WCrB2 (I41md, #109), (1 0 0) surface plane, 6.0 Å thick layer
functional: r2SCAN
density of states within about 0.2 eV of the Fermi energy: 0.632 states/eV per atom

Pt3Ni7 (Pmm2, #25), (1 1 0) surface plane, 8.4 Å thick layer
functional: HSE06
remark: doubtful: the cells may be in different spin or electronic states, so their differences needn't come from the stated change
density of states within about 0.2 eV of the Fermi energy: 0.202 states/eV per atom
DOS spin polarization near E_F: -2.00 %
maximum local spin moment: 1.404 Bohr magnetons

CaRuGa2 (Pnma, #62), (1 0 0) surface plane, 11.0 Å thick layer
functional: r²SCAN+SOC
density of states within about 0.2 eV of the Fermi energy: 0.474 states/eV per atom

Ti2RhN (R-3m, #166)
functional: BEEF-vdW
density of states within about 0.2 eV of the Fermi energy: 0.829 states/eV per atom
Fermi-surface average of v_F: 2.867 10⁵ m/s